Simulation summary

SrPd4Zn6 (P-6m2); DFT (r2SCAN); formation energy: -0.44 eV per atom
C4H4O4Br2 (#15); r2SCAN+rVV10; formation energy: -0.66 eV per atom
C6H9NO7S (P-1); r2SCAN+rVV10; formation energy: -0.55 eV per atom
Zr4VRu5 (#123); DFT (r2SCAN); formation energy: -0.59 eV per atom
CrFePt14 (#123); DFT (r2SCAN); formation energy: -0.17 eV per atom
ScMg3Zn8 (#160); DFT (r2SCAN); formation energy: -0.22 eV per atom
C5H11NO2S (#4); r2SCAN+rVV10; formation energy: -0.38 eV per atom
Sr2RhAl (#160); r2SCAN+rVV10; formation energy: -0.43 eV per atom
K2NiCl4 (#139); r2SCAN+U+rVV10; formation energy: -1.72 eV per atom
NiRuRh (#12); DFT (r2SCAN); formation energy: 0.06 eV per atom
LuAuSi (P-6m2); DFT (r2SCAN); formation energy: -0.82 eV per atom
KPbPu2Cl8 (#10); r2SCAN+U; formation energy: -2.11 eV per atom